Computed values

Hf3Ta2Ge3 [P63/mcm], (10-11) surface / r2SCAN+rVV10 / surface energy σ: 2.45 J m-2
LaTc2Ge2 [C2/m] / r2SCAN / G: 71 GPa / Young's modulus: 179 GPa
P-62m TaN(10-10) on Pm-3m RbAu(110) / r2SCAN+rVV10 / shortest interatomic distance across the interface: 2.68 Å
CdSe (110) (F-43m)/ZnS (110) (F-43m) heterostructure / r2SCAN+rVV10 with HSE06 band edges / valence band offset of CdSe with respect to ZnS: 0.556 eV / conduction band offset of CdSe with respect to ZnS: -1.46 eV
I41/a ZrGeO4(112) on P63/mmc MoTe2(0001) / r2SCAN+rVV10 / work of separation: 0.440 J m-2 / shortest interatomic distance across the interface: 3.06 Å / potential step due to the interface dipole: 0.368 eV
NdCu2Al5 [Immm] / r2SCAN (remark: 4f moments left out) / total magnetic moment per atom: 0.00 Bohr magnetons per atom
YSi2 (001) (I41/amd)/CaS (100) (Fm-3m) contact, coincidence cell 2 / r2SCAN+rVV10 with HSE06 band edges (remark: this method failed a lab check: a barrier's change between two metals on one substrate) / barrier height Φ_Bn: 1.52 eV / barrier height Φ_Bp: 1.87 eV
InGaSb2 (100) (P-4m2) [zincblende (110)]/SnSb2Te4 (0001) (R-3m) heterostructure / r2SCAN+rVV10 with HSE06 band edges / valence band offset of InGaSb2 with respect to SnSb2Te4: 0.457 eV / conduction band offset of InGaSb2 with respect to SnSb2Te4: 0.351 eV
BaO2 (001) (I4/mmm)/Si (100) (Fd-3m) junction, coincidence cell 2 / r2SCAN+rVV10 / work of separation: 2.48 J m-2 / shortest interatomic distance across the interface: 1.56 Å / potential step due to the interface dipole: -0.0572 eV
In0.25Al0.3125Ga0.4375As/In0.5625Al0.4375As0.75P0.25 on InP(001) / HSE06 + spin-orbit coupling / conduction band offset of In0.5625Al0.4375As0.75P0.25 with respect to In0.25Al0.3125Ga0.4375As: 0.126 eV / valence band offset of In0.25Al0.3125Ga0.4375As with respect to In0.5625Al0.4375As0.75P0.25: 0.244 eV / calculated band gap of In0.25Al0.3125Ga0.4375As: 1.11 eV / calculated band gap of In0.5625Al0.4375As0.75P0.25: 1.48 eV
Ti2AlC (0001) (P63/mmc)/WO3 (001) (P4/nmm) contact / r2SCAN+rVV10 with HSE06 band edges (remark: this method failed a lab check: a barrier's change between two metals on one substrate) / barrier height Φ_Bn: -1.00 eV / barrier height Φ_Bp: 2.67 eV
SrCaSi (001) (Pnma)/RuAl2 (101) (Fddd) heterostructure / r2SCAN+rVV10 with HSE06 band edges / valence band offset of SrCaSi with respect to RuAl2: -0.780 eV / conduction band offset of SrCaSi with respect to RuAl2: -0.533 eV
Sn(100) on LaOBr(001) (matlockite structure) / r2SCAN+rVV10 (remark: this method failed a lab check: a work of adhesion's change between two substrates) / work of separation: 0.290 J m-2
Bi2Al4O9 (010) (Pbam)/Sr2Nb2O7 (010) (Cmc21) junction / r2SCAN+rVV10 / work of separation: 0.608 J m-2 / shortest interatomic distance across the interface: 2.57 Å / potential step due to the interface dipole: -1.24 eV
HfSe2 monolayer on a Sn (101) electrode / r2SCAN+rVV10 / unrelaxed interfacial cleavage energy: 0.389 J m-2 / interlayer spacing at the contact: 3.09 Å / WF of the contact: 4.17 eV / vacuum level shift on adding the 2D layer: 0.759 eV
InNbO4 (110) (P2/c)/NaNO3 (10-14) (R-3c) junction / r2SCAN+rVV10 / work of separation: 0.806 J m-2 / shortest interatomic distance across the interface: 2.23 Å / potential step due to the interface dipole: 1.38 eV
CaSc2Te4 [Pnma] / DD-RSH-CAM with spin-orbit coupling / calculated band-gap energy: 1.03 eV
Mg2GeO4 (111) (Fd-3m)/MgNb2O6 (100) (Pbcn) junction / r2SCAN+rVV10 / work of separation: 3.25 J m-2 / shortest interatomic distance across the interface: 1.93 Å / potential step due to the interface dipole: -0.0306 eV
CaO (100) (Fm-3m)/Si3Ge (110) (P-4m2) [diamond structure (100)] junction / r2SCAN+rVV10 / work of separation: 1.34 J m-2 / shortest interatomic distance across the interface: 1.75 Å / potential step due to the interface dipole: -3.27 eV
Nb (111) (Im-3m)/Na2Se (111) (Fm-3m) contact / r2SCAN+rVV10 with HSE06 band edges (remark: this method failed a lab check: a barrier's change between two metals on one substrate) / barrier height Φ_Bn: 0.0829 eV / barrier height Φ_Bp: 2.86 eV
TbNiSb (100) (F-43m)/NaMgAs (001) (P4/nmm) heterostructure / r2SCAN+rVV10 with HSE06 band edges (remark: 4f levels left out) / valence band offset of TbNiSb with respect to NaMgAs: 1.72 eV / conduction band offset of TbNiSb with respect to NaMgAs: 0.415 eV
ThN (100) (Fm-3m)/HfSi (210) (Pnma) junction / r2SCAN+rVV10 / work of separation: 2.26 J m-2 / shortest interatomic distance across the interface: 2.37 Å / work function of ThN minus that of HfSi: -1.80 eV
Nb6SnSb [Pm-3] / r2SCAN / density ρ: 8.94 g/cm³ / E_compound − E_competing phases: -2 meV atom⁻¹ / cohesive energy per atom: 5.85 eV per atom / density of states at the Fermi energy: 1.11 per eV per atom
Si (111) contacted by Co / r2SCAN / interfacial energy: -0.668 J m-2
Tb (0001) (P63/mmc)/ZnO (10-10) (P63mc) junction / r2SCAN+rVV10 (remark: this method failed a lab check: work of separation) / work of separation: 2.89 J m-2
InAs0.6875Sb0.3125/AlAs0.125Sb0.875 on Al0.75Ga0.25Sb(001) / HSE06 + spin-orbit coupling (remark: a layer has next to no gap) / conduction band offset of AlAs0.125Sb0.875 with respect to InAs0.6875Sb0.3125: 1.26 eV / valence band offset of InAs0.6875Sb0.3125 with respect to AlAs0.125Sb0.875: 0.177 eV / calculated band gap of AlAs0.125Sb0.875: 1.44 eV
F-43m ZnSe(100) on I41/amd BaCu2O2(001) / r2SCAN+rVV10 / work of separation: 1.26 J m-2 / shortest interatomic distance across the interface: 1.90 Å / potential step due to the interface dipole: 1.74 eV
PbS (111) (Fm-3m)/GeSb2Te4 (0001) (R-3m) heterostructure / r2SCAN+rVV10 with HSE06 band edges / valence band offset of PbS with respect to GeSb2Te4: 0.374 eV / conduction band offset of PbS with respect to GeSb2Te4: 0.590 eV
Ga2AsSb (110) contacted by Sb / r2SCAN with HSE06 band edges (remark: this method failed a lab check: a barrier's change between two contacts on one III–V crystal; this method failed a lab check: a barrier's change between two nitrides or other such compounds on Si or Ge) / barrier height Φ_Bn: 0.175 eV / barrier height Φ_Bp: 0.236 eV
Cu (111) on a ZrO2 (100) (polar orthorhombic hafnia structure) substrate / r2SCAN+rVV10 with HSE06 band edges / barrier height Φ_Bn: 1.36 eV [observed: Cu on ZrO2: Schottky barrier for electrons 3.25 eV (ALD film on (100) Si, internal photoemission)]
LaS (100) (Fm-3m)/Ho2O3 (110) (Ia-3) junction / r2SCAN+rVV10 / shortest interatomic distance across the interface: 2.42 Å / potential step due to the interface dipole: 0.878 eV
Imm2 Cu2GeTe3(010) on Fm-3m PbSe(100), fit 3 / r2SCAN+rVV10 with HSE06 band edges (remark: this method failed a lab check: a barrier's change between two metals on one substrate) / barrier height Φ_Bp: 0.490 eV